Simulation summary

- K4NaCl5 (space group R-3m): PW91 calculated energy band gap 4.98 eV
- TaNb3AsP3 (space group Cm), +3% biaxial strain in the (001) plane: DFT-PBEsol lattice constant a 12.21 Å, b-axis length 3.453 Å, unit cell dimension c 6.545 Å, D_calc 7.894 g/cm3, average distance from each atom to its closest neighbor 2.543 Å, shortest Ta–neighbor distance in the first coordination shell 2.541 Å
- Ga2AlN3 (space group P3m1): PBE+SOC (remark: doubtful: it includes the strain energy of another functional's geometry) E_f -0.88 eV atom⁻¹
- α-CuInSe2, +0.75% biaxial strain in the (001) plane: DFT-PBEsol strain along the (001) plane normal -1.017 %
- Pt4AgAuIn2 (space group P4/mmm): DFT (LDA) electronic DOS in a window of about ±0.2 eV centered on the Fermi energy 0.185 states/eV per atom
- TiMoCo6 (space group P-6m2), -2.4% biaxial strain in the (0001) plane: DFT-r2SCAN electronic DOS in a window of about ±0.2 eV centered on the Fermi energy 0.753 states/eV per atom, strain energy 23.98 meV per atom, mean in-plane stress (negative in compression) -15.43 GPa
- Eu3Co3Sb4 (space group I-43d): PBE+U V/N 23.5 Å^3/atom
- B2 AlRh (space group Pm-3m): r²SCAN+rVV10 compression modulus 220 GPa